Calculated properties

Task: estimate the HISS result for a dangling orbital on arsenic back-bonded to two Ga atoms close to where Al2O3 meets the As-terminated (001) face of GaAs (0.7 Å into the GaAs from interface 1, the upper As-terminated (001) face of GaAs against Al2O3, total charge +1, reaction: As-H + H in a bond of the channel → bare As + H2) (remark: one path at one site in one model; the bonds that change differ from those named; an end point may not be fully relaxed; more than one step, with one saddle converged; not checked against measurements).
Answer: saddle-point energy referenced to the lone neutral dangling bond, a free H2 molecule and a hole at the GaAs VBM 0.50 eV